Calculated properties

crystal & space group & system & theory & remark & result \\
\hline
α-quartz silica & - & F-C pair (F$_{i}$–C$_{O}$), charge 0, spin 1/2, about C1 symmetry, nucleus: O with 2 Si at 1.61 Å, 2.77 Å from the atom with the most spin & PBEsol on HSE06 geometries & - & ¹⁷O Fermi contact term -6.51 MHz; electron–nuclear dipolar coupling constant T for ¹⁷O (A∥ = A$_{iso}$ + 2T) -3.15 MHz; electric quadrupole interaction constant eQV_zz/h of O-17 -4.55 MHz; spin density integrated over the atom's Voronoi cell 0.021 electrons \\
monoclinic HfO2 & P21/c & W on Hf's site, charge -2, spin 1, about C1 symmetry, nucleus: O with 3 Hf at 2.06 to 2.13 Å, 2.8 Å from the atom with the most spin & r²SCAN on HSE06 geometries & this charge is never the stable one; in a test radical the isotropic part was over 25% off the all-electron value & ¹⁷O Fermi contact term -13.2 MHz; electron–nuclear dipolar coupling constant T for ¹⁷O (A∥ = A$_{iso}$ + 2T) -1.34 MHz \\